{"formula": "ordered Al0.75In0.25P", "sg": "P-43m", "xc": "DFT-HSE06", "computed band-gap energy [eV]": 2.5}
{"formula": "MoCrC2", "sg": "P63/mmc", "case": "Mo-site vanadium, substitution level 1/8", "xc": "SevenNet-l3i5 (machine-learned potential)", "ΔE_sub [eV]": -1.3}
{"formula": "NbSSe", "case": "sheet", "xc": "DFT-PBE", "lattice parameter along the a axis [Å]": 3.429, "mean NN distance [Å]": 2.525, "thickness d from the bottommost to the topmost atom [Å]": 3.204, "mean bond length at the Nb site for 6-fold coordination [Å]": 2.548}
{"formula": "lead iodide", "sg": "P42/mnm", "xc": "DFT-PBEsol", "ΔE_f [eV per atom]": -0.8, "experimental value": "PbI2 (P-3m1): formation enthalpy = -0.6053 eV/atom (298.15 K)"}
{"formula": "ordered GaSe0.875S0.125", "sg": "Cm", "case": "ultrathin sheet, 2L", "xc": "PBE+D3(BJ)", "remark": "doubtful", "VBM depth below vacuum [eV]": 5.5}
{"formula": "orthorhombic silver(II) fluoride", "case": "ultrathin sheet, 2L", "xc": "rev-vdW-DF2", "remark": "doubtful", "density of states N(E) averaged over approximately E_F ± 0.2 eV [states/eV per atom]": 0.637}
{"formula": "Ga3AsSb2", "sg": "I-4m2", "case": "(100) surface, 4.2 Å film", "xc": "DFT-PBEsol", "mean NN distance [Å]": 2.514, "separation of the film's two opposite outermost atomic planes [Å]": 3.148, "minimum nearest-neighbour distance [Å]": 2.392}
{"formula": "ordered W0.5Mo0.5S2", "sg": "P-6m2", "case": "point defect Re_{Mo}, substitution level 1/4", "xc": "r2SCAN+rVV10", "remark": "doubtful: it includes the strain energy of another functional's geometry", "ΔE_sub [eV]": 2.0}
{"formula": "zinc-blende AlP", "sg": "F-43m", "xc": "MACE-MPA-0 (machine-learned potential)", "cell volume per atom [Å^3/atom]": 21}
{"formula": "fcc nickel hydride(110) slab", "case": "15.8 Å thick film", "xc": "revPBE", "surface energy γ [J m-2]": 1.6}
{"formula": "IrCo", "sg": "C2/m", "case": "(001) surface, 8.6 Å film", "xc": "DFT-PBEsol", "spin polarization ratio near the Fermi energy [%]": -12.97, "highest spin moment of any atom [μ_B]": 1.488}
{"formula": "yttrium niobate", "sg": "P2/c", "xc": "DFT-PBEsol", "Hill shear modulus [GPa]": 69.52, "VRH Young's modulus [GPa]": 182.3, "Voigt-Reuss-Hill Poisson ratio ν_VRH": 0.311}
{"formula": "Al3P2As(100) slab", "sg": "Imm2", "case": "7.8 Å thick film", "xc": "DFT-PBEsol", "surface energy γ [J m-2]": 0.9}
{"formula": "Sn2S2SeTe", "sg": "P3m1", "case": "point defect Bi_{Te}, (0001) biaxial strain ε_∥ = -0.75% (ordered-cell indexing), 1 of 4 sublattice sites", "xc": "PBE+D3", "density of states N(E) averaged over approximately E_F ± 0.4 eV [states/eV per atom]": 0.302}
{"formula": "Ca2CuO3", "sg": "Immm", "case": "(001) surface, 6.0 Å film", "xc": "DFT-PBEsol", "mean NN distance [Å]": 2.075, "separation of the film's two opposite outermost atomic planes [Å]": 3.866, "minimum nearest-neighbour distance [Å]": 1.890}
{"formula": "MgO", "sg": "F-43m", "case": "(110) surface, 4.9 Å film", "xc": "DFT-PBEsol", "remark": "doubtful: it includes the strain energy of another functional's geometry", "surface energy γ [J m-2]": 1.4, "experimental value": "MgO (Fm-3m): mean surface energy = 1.2 J/m² (298 K)"}
{"formula": "GaAlN2", "sg": "P3m1", "case": "(11-20) surface, 9.4 Å film", "xc": "PET-OMat-S (machine-learned potential)", "surface energy γ [J m-2]": 2.0}
{"formula": "SnGe4Se2Te3(010) slab", "sg": "Cm", "case": "8.2 Å thick film", "xc": "HSE06@PBE", "VBM depth below vacuum [eV]": 4.8}
{"formula": "wurtzite CdSe", "sg": "P63mc", "case": "(10-10) surface, 18.6 Å film", "xc": "HSE06@PBE", "computed minimum direct band gap [eV]": 1.745, "experimental value": "bulk CdSe (wurtzite, P63mc): band gap = 1.73 eV"}
{"formula": "Al4GeO8", "sg": "C2/m", "case": "(001) surface, 15.2 Å film", "xc": "DFT-PBE", "VBM depth below vacuum [eV]": 6.6}
{"formula": "epsilon-dititanium nitride", "sg": "P42/mnm", "case": "neutral point defect V_{Ti}, calculated in a cell of 24 atoms", "xc": "revPBE", "density of states N(E) averaged over approximately E_F ± 0.4 eV [states/eV per atom]": 0.627}
{"formula": "nickel monosilicide(001) slab", "sg": "Pmmn", "case": "14.0 Å thick film", "xc": "RPBE", "work function [eV]": 4.5, "experimental value": "NiSi (Pnma): work function = 4.82 eV"}
{"formula": "GeHf2O6", "sg": "C222", "case": "point defect N_{O} (next to 2 Hf), x_N = 16.7%", "xc": "DFT-PBE", "M_tot per cell [μ_B]": 1}
{"formula": "wurtzite gallium arsenide(11-20) slab", "case": "10.0 Å thick film", "xc": "PBE+D3", "electron affinity [eV]": 3.7, "experimental value": "GaAs (F-43m): electron affinity = 4.07 eV (p-type)"}